Simulation summary

Compound & Space group & Case & Theory & Remark & Average DOS within approximately ±0.2 eV of the Fermi level [states/eV per atom] \\
\hline
Sr$_{2}$TiBiO$_{6}$ & P4/mmm, #123 & - & PBE & - & 0.095 \\
SnSi$_{4}$Ge$_{5}$ & R3m, #160 & -2% biaxial strain in the (11-20) plane & GFN1-xTB (tight binding) & doubtful: the k-mesh, or the interpolation on it, may be too coarse & 0.070 \\
NbHf2C2N & P3m1 & - & LDA & - & 0.267 \\
TaMoSTe$_{3}$ & P3m1, #156 & - & LDA & - & 0.600 \\